Simulation summary

According to GGA-PBEsol, palladium replacing gold (site 2 of 3) in V2Au3 (P4/nmm) (1 in 24) (remark: not the ground state) has a lattice parameter a of 3.284 Å, a lattice constant c of 14.35 Å, a ⟨d⟩ from the doped site to its 14 NNs of 2.897 Å and a per-atom volume change ΔV/V_0 of -0.536 %. At the HISS level, a (001)-oriented KInS surface (Cmcm) (12.0 Å film) shows an ionization potential of 3.98 eV. According to r²SCAN, a (11-20)-oriented Fe2Co surface (P-6m2) (6.1 Å film) (remark: doubtful) has a vacuum work function of 3.76 eV. According to GGA-PBEsol, Nb3Fe (P4/mmm) has a lattice parameter a of 4.432 Å, a lattice constant c of 3.164 Å, a volumetric mass density of 8.938 g/cm3, an avg. NN distance r_NN of 2.723 Å and an average distance d_avg from Nb to the 8 nearest atoms of 2.723 Å.